Calculated properties

* Cu3O4 (P21/c): the study of a magnetic slab (r2SCAN) rise of the most magnetic element's moment at the face -0.19 μB